First-principles data

Compound, Symmetry, System, Functional, Calculated E_gap (HOMO-LUMO) [eV]
trigonal SnGe3, P3m1, -, mBJ, 0.000
trigonal WMoSe4, P-3m1, "Br incorporated on the Se sublattice (site 1 of 4), 1 out of 24", DFT (LDA), 0.000